Computed values

crystal & case & theory & Si Hirshfeld charge (reaction site, product) [e] \\
\hline
gas-phase reaction NH3 + cyclo[NHSiH2NHSiH2] → NH2SiH2NHSiH2NH2 & second reactant: a molecular model of a silazane ring of two Si; surface modeled: silicon nitride & ωB97X-D3(BJ) & 0.40 \\
gas-phase reaction CH3CH2SH + cyclo[OSiH2OSiH2] → CH3CH2SSiH2OSiH2OH & second reactant: a molecular model of a siloxane ring of two Si; surface modeled: silica & ωB97X-D3(BJ) & 0.38 \\